## the reaction Mo((CH3)3CN)2Cl2* → Mo((CH3)3CN)2Cl* + Cl* on Mo(110) precovered with 14.3 Al per nm², 1.75 nm² cell
r2SCAN+rVV10//rev-vdW-DF2 results
remark: the same calculation in rev-vdW-DF2 missed its lab check on clean surfaces' barriers; the clean surface's value is doubtful
transition-state destabilization relative to the clean surface, both energies referenced to the gas (positive = less stable): 3.14 eV